Calculated properties

- orthorhombic In2GaTe2Se(1 0 0) surface in Imm2, 6.3 Å film: PBEsol surface energy 0.43 J/m²
- Sr2MnO3Cl in P4/nmm, (100) surface, 5.8 Å film: PET-OMat-S (machine-learned potential) surface energy 0.81 J/m²
- CsHgFCl2 in P21/m, (010) surface, 6.7 Å film: r2SCAN (remark: doubtful: the cells may differ in a second way, such as a distortion that only some of them made, so their differences needn't come from the stated change) surface energy 0.16 J/m²
- orthorhombic UO3(1 0 0) surface in P2_12_12_1, 5.2 Å film: N12 (remark: doubtful: it includes the strain energy of another functional's geometry) surface energy 0.34 J/m²
- orthorhombic Sc7Ge2Te2(0 1 0) surface in Imm2, 6.9 Å film: PET-OMat-S (machine-learned potential) surface energy 1.36 J/m²
- LaRhGe in C2/m, (110) surface, 8.2 Å film: WC (remark: doubtful: it includes the strain energy of another functional's geometry) surface energy 1.56 J/m²
- tetragonal Au2Cu2Sn(1 0 0) surface in P4/mbm, 3.5 Å film: PET-OMat-S (machine-learned potential) surface energy 0.91 J/m²
- monoclinic Co2Pt5Ni3(1 0 0) surface in C2/m, 16.3 Å film: PBEsol surface energy 2.58 J/m²